DFT results

## O at an interstitial site in low-density amorphous InGaZnO4, ρ = 4.75 g cm⁻³, at a site where it rests at charge 0 as a peroxide ion, with O bonded to Ga at 1.91 Å, In at 2.21 Å, and O bonded to Zn at 2.06 Å, In at 2.22 Å
DFT (r2SCAN) results
remark: a learned potential made the glass; not checked against measurements, and a related check on crystals missed; a single hole may be bound too weakly; one site in one model; a lower form of another sort isn't counted
(0/−1) acceptor level below the conduction band: 1.05 eV
(−1/−2) double acceptor level below the conduction band: 0.95 eV
(0/−1) acceptor level above the valence band: 0.03 eV
(−1/−2) double acceptor level above the valence band: 0.13 eV